First-principles data

* monoclinic β-Ga$_2$O$_3$ (C2/m) with 8.33% of the Ga atoms replaced by Ce (3.2×10²¹ cm⁻³), dopants: neutral and periodic, site neighbors: 6 O, lattice: undoped r2SCAN, SOC: off: TASK on r2SCAN geometries (remark: not checked against measurements; the band is ill-defined, so it's taken as rigid; dopant states pin the Fermi level, so the carrier count is an estimate) Fermi level above the conduction band edge 0.450 eV
* In$_2$O$_3$ (space group Ia-3) with 4.17% of the O atoms replaced by F (1.9×10²¹ cm⁻³), periodically doped with neutral impurities, r2SCAN cell parameters from before doping, excluding SOC: TASK on r2SCAN geometries (remark: not checked against measurements) Fermi level above the conduction band edge 1.596 eV
* SnO2 (P42/mnm) with Nb on 3.12% of the Sn sites (8.6×10²⁰ cm⁻³), periodic array of neutral dopants, at the undoped r2SCAN lattice, no spin-orbit coupling: LAK on r2SCAN geometries (remark: not checked against measurements; dopant states pin the Fermi level, so the carrier count is an estimate) Fermi level above the conduction band edge 0.522 eV
* substitutionally doped 2H-WS$_2$ (P63/mmc, Cl on S, site fraction 6.25%, N_Cl = 2.3×10²¹ cm⁻³), non-SOC calculation, bulk layered phase, ordered array of charge-neutral dopants, undoped lattice constants from r2SCAN+rVV10: r2SCAN on r2SCAN+rVV10 geometries (remark: not checked against measurements; the sampled k-points may miss some valleys) Fermi level above the conduction band edge (undoped host with as many electrons in jellium) 0.271 eV
* Ti-substituted In$_2$O$_3$ (Ia-3, 3.12% of In atoms replaced, dopant density 9.5×10²⁰ cm⁻³), dopants: neutral and periodic, site neighbors: 6 O, lattice: undoped r2SCAN, site symmetry: 2, SOC: off: HSE06 on r2SCAN geometries (remark: not checked against measurements; another form is close in energy, and other methods may prefer it) Fermi level above the conduction band edge (undoped host with as many electrons in rigid bands) 1.201 eV, density of states at the Fermi level (undoped host with as many electrons in rigid bands) 1.5e+21 per eV per cm³
* F-43m 3C-SiC with 0.926% As occupancy of the C site (4.5×10²⁰ cm⁻³), periodically doped with neutral impurities, r2SCAN cell parameters from before doping, excluding SOC: LAK on r2SCAN geometries (remark: not checked against measurements) Fermi level above the conduction band edge (undoped host with as many electrons in jellium) 0.296 eV
* ZnO (P63mc) with Ge on 2.78% of the Zn sites (1.2×10²¹ cm⁻³), periodic array of neutral dopants, at the undoped r2SCAN lattice, no spin-orbit coupling: HSE06 on r2SCAN geometries (remark: not checked against measurements) Fermi level above the conduction band edge (undoped host with as many electrons in rigid bands) 1.663 eV, density of states at the Fermi level (undoped host with as many electrons in rigid bands) 2.9e+21 per eV per cm³
* ZnO (P63mc) with Ga on 6.25% of the Zn sites (2.6×10²¹ cm⁻³), periodic array of neutral dopants, at the undoped r2SCAN lattice, no spin-orbit coupling: HSE06 on r2SCAN geometries (remark: not checked against measurements) Fermi level above the conduction band edge (undoped host with as many electrons in jellium) 1.854 eV